r2SCAN predicts that Ta_Ti in rhombohedral Pb2ZrTiO6 (space group R3m) has a tantalum Bader net charge at a total defect charge of +1 of 3.04 e.

a mean-field microkinetic model on rev-vdW-DF2 (worse than guessing on published processes) predicts that thermal ALD of Al3Sc on Al/Sc-terminated Al3Sc(111) from ScCp2Cl, then Al(CH3)3 (doses: 10 Pa for 2 s then 100 Pa for 10 s, with 5 s purges) (remark: this model missed its lab check; the model has no sink for the precursor's carbon, so any that stays limits growth; no growth of Al3Sc, with solid C favoured; that may be false, as this functional puts deposition too far uphill; the co-reactant alone keeps depositing its own metal; not yet steady) has a net Al growth per cycle at 400 °C of 0.28 atoms/nm² and a net Sc growth per cycle at 400 °C of 0.00 atoms/nm².

LAK + Boltzmann transport with a constant mean free path predicts that Au2Pb (space group Fd-3m) (r2SCAN structure) (remark: not checked against measurements) has a transverse orbital magnetoresistance Δρ/ρ at Bλ = 100 T nm (averaged over three axes) of 10 %, a transverse orbital magnetoresistance Δρ/ρ at Bλ = 1000 T nm (averaged over three axes) of 300 %, an orbital Δρ/ρ (B ∥ I, three-axis average, Bℓ = 100 T nm) of 2.8 % and an orbital Δρ/ρ (B ∥ I, three-axis average, Bℓ = 1000 T nm) of 16 %.

PBEsol predicts that polar orthorhombic (Pca21) ZrO2 with In on 12.5% of the cation sites and compensating vacancies on 3.12% of the O sites (stress-free, one quasi-random Zr28In4O62 cell, uniform polarization reversal with the polar and spacer layers swapping roles) (remark: not checked against measurements) has a polarization switching barrier of 41.3 meV per formula unit, an E_reversed − E_initial (dopants fixed in place) of 26.4 meV per formula unit and a half the switched polarization along c of 44.0 μC/cm².

r2SCAN+rVV10 gives one Ne atom in amorphous Si2N2O (at one cell's lowest site, centred 2.45 Å from the nearest atom of the undisturbed glass, closest contact Ne to O 2.51 Å, at rest) (remark: a learned potential made the glass) a highest harmonic vibrational wavenumber of the guest in the rigid glass of 210 cm-1, a 2nd highest harmonic frequency of the guest (host atoms fixed) of 150 cm-1 and a rigid-host harmonic frequency ω of guest mode 3 (in descending order of frequency) of 70 cm-1.

r2SCAN+rVV10 predicts that Cu lattice-matched in-plane to an Os(0001) substrate (remark: this method missed its lab check on wetting) has a wetting energy per atom for monolayer 1 (relative to unstrained bulk metal, negative if wetting is favorable) of -0.23 eV, a ΔE per atom for adding monolayer 2 from unstrained bulk metal of 0.04 eV, a ΔE per atom for adding monolayer 3 from unstrained bulk metal of 0.09 eV, a first-monolayer wetting energy per unit area relative to the bulk metal (negative = wetting) of -0.57 J/m², an adsorption energy per atom of the first monolayer, free-atom reference (positive = exothermic) of 4.37 eV and a burial energy per atom of the first monolayer, below the substrate's top layer of 1.11 eV.

PBEsol predicts that perovskite SrTiO3 with 1 Ba for Sr in 4 formula units ((001) film at -1% biaxial strain, space group P4mm) (remark: not checked against measurements; for one orientation of the dopants; its symmetry isn't settled) has a min. optical phonon freq. at Γ (20 atoms/cell, no NAC) of 29 cm-1 and a Gamma-point frequency of the top optical branch (20-atom cell, nonanalytic term omitted) of 826 cm-1.

transition-state theory on HSE06-D3(BJ)//r2SCAN+rVV10 predicts that the reaction [C5H7O2]* + Ru(dmpd)2 → dmpd* + [C5H7O2]Ru(dmpd) (Ru(dmpd)2 = bis(2,4-dimethylpentadienyl)ruthenium) at a full inhibitor layer of acetylacetone (enol) (bound by Hacac + NH2* → C5H7O2* + NH3; 3.4 per nm²) on NH2/NH-terminated amorphous Si3N4 (4.3 NH2/nm², 4.3 NH/nm²) (1.16 nm² slab cell, gas phase at 10 Pa) (remark: not checked against measurements; from a constrained structure, not a true saddle; its edge-sharing tetrahedra may be unusually reactive; one patch of a glass that a learned potential made; the final products' energy is unknown; the slab has a lower form; with estimated vibrations) has a base-10 logarithm of the per-site net rate in s⁻¹ at 150 °C, assuming no competing reactions of -91.6, a base-10 logarithm of the per-site net rate in s⁻¹ at 250 °C, assuming no competing reactions of -74.5 and a base-10 logarithm of the per-site net rate in s⁻¹ at 350 °C, assuming no competing reactions of -62.9.

r2SCAN gives an O atom (bonded to 3 Ga; to 4 Ga without the defect; 3.15 Å from the defect) at an O vacancy holding two H (charge 0; as two H on metals; the missing O was bonded to 1 In and 3 Ga; nearest metals Ga at 2.1 Å, Ga at 2.1 Å, In at 2.3 Å, Ga at 2.8 Å and In at 3.5 Å) in In-Ga-O in the amorphous phase (In:Ga at. ratio 1:5) (remark: such values missed their lab check; a learned potential made the glass) an electric quadrupole coupling constant C_Q of the O-17 nucleus of 4.57 MHz and an EFG tensor asymmetry of 0.86.

optB88-vdW//rev-vdW-DF2 gives the decomposition of surface-bound SiCl2N(CH3)2 to surface-bound N(CH3)2 and SiCl2 on silicon-terminated NbSi2(10-12) (remark: the same calculation in rev-vdW-DF2 missed its lab check) a forward activation barrier from the adsorbed reactant of 0.57 eV.

RPBE gives NiAl(110)/α-quartz SiO2(0001) CSL heterointerface (O-terminated SiO2) with interstitial F (solute coverage 1 atom per 1.74 nm², 15:8 coincidence cell, 30° rotation, SiO2 strained 2.9% and 0.8%) (remark: not checked against measurements; an idealized interface, with no sites tried inside the SiO2; the partner has distorted) a ground-state-site segregation energy from an interstitial site in bulk NiAl (negative if energetically favourable) of -3.82 eV.

r2SCAN-D4/SMD//B3LYP-D4 predicts that the process HOCl + GeH2(GeH3)2 → HCl + GeH(OH)(GeH3)2 in the aqueous phase (in pure water, 1 M undissociated molecules, continuum solvation only) (remark: checked against only a few measurements) has a Gibbs free energy change for the reaction at 25 °C of -266.4 kJ/mol.

r2SCAN predicts that N_i in cubic V (space group Im-3m) (lowest-energy site, N coordinated by 6 V) (remark: run without spin, though r2SCAN would give the crystal moments) has a closest N-V contact of 1.90 angstrom and a N offset from the nearest ideal V position of 1.49 angstrom.

transition-state theory on r2SCAN+rVV10 predicts that the reaction [C2H2N3]* + HfCl4 → Cl* + [C2H2N3]HfCl3* at a full inhibitor layer of 1,2,4-triazole (bound by triazole → C2H2N3* + ½ H2; 5.4 per nm²) on clean Cu(111) (1.48 nm² slab cell, gas phase at 10 Pa) (remark: not checked against measurements; from a constrained structure, not a true saddle; the product can fall back, so it assumes a further step that takes 1 s; the top may be a constrained point on the way into the layer; with estimated vibrations) has a base-10 logarithm of the per-site net rate in s⁻¹ at 150 °C, assuming no competing reactions of -6.5, a base-10 logarithm of the per-site net rate in s⁻¹ at 250 °C, assuming no competing reactions of -5.1 and a base-10 logarithm of the per-site net rate in s⁻¹ at 350 °C, assuming no competing reactions of -4.3.

r2SCAN+rVV10 predicts that the removal of one surface atom as HfF4(g) on (-111) surface of monoclinic HfO2, bare at first, then loaded with 10.7 HF per nm² (lateral cell area of 1.31 nm²) (remark: not checked against measurements; a rebuilt layer, which a real surface needn't reach; an upper bound) has an E_removal (easiest site found, any ligands from the surface) of 2.88 eV.

rev-vdW-DF2 gives CH2NC* → CH2* + CN* on Al/Ir-terminated IrAl(110) (remark: this method missed its lab check) a forward activation barrier from the adsorbed reactant of 0.46 eV.